{"formula": "Ge3MnRu4", "sg": "#139", "xc": "r2SCAN", "bulk modulus [GPa]": 228}
{"formula": "Mn4TiV3", "sg": "#69", "xc": "PET-OMat-S (machine-learned potential)", "bulk modulus [GPa]": 206}
{"formula": "Ni8Si", "sg": "#139", "xc": "r2SCAN", "bulk modulus [GPa]": 225}
{"formula": "Ti2O3", "sg": "Ia-3", "xc": "r2SCAN", "bulk modulus [GPa]": 203, "observed": "Ti2O3 (R-3c): bulk modulus 208 GPa"}